Simulation summary

When Ba1 Cl2 Fe2 P2 (C2/m, #12) is calculated with PBEsol+U, the magnetic moment is 0.69 μB per atom.
We ran r2SCAN+D3(BJ) on Mo1 S2 Se2 W1 (Pm, #6) and found that its volume is 19.3 Å³ per atom.
When Ge1 Te1 Zr1 (P4/nmm, #129) (+1.2% uniaxial deformation along [001]) is calculated with LDA (remark: without LO-TO splitting), the highest zone-center phonon is 239 cm⁻¹.
When Al3 As5 Ga5 P3 (P3m1, #156) is calculated with PET-OMAD-S (machine-learned potential), the elastic constant C44 is 31.39 GPa.
We ran PBE on Cs2PbGeCl6 (Fm-3m) and found that its calculated band gap is 1.25 eV.
When A15 V3Ga (+2.25% [001] uniaxial strain, lateral dimensions fixed) is calculated with PET-OMat-S (machine-learned potential), the energy relative to the unstrained cell is 2.729 meV/atom and the uniaxial stress, positive in tension is 2.706 GPa.
When Zr3CN2 (C2/m) is calculated with optB88-vdW, the volume is 12.4 Å³ per atom.
We ran LDA on CuAu-I AlGaAs2 (+1% uniaxial deformation along [100]) and found that its lattice constant c is 5.581 Å, its density is 4.606 g/cm³, its mean distance to the nearest neighbour is 2.431 Å, its shortest distance from As to its first shell of neighbours is 2.431 Å, its longest distance from As to its first shell of neighbours is 2.439 Å and its mean transverse strain is -0.248 %.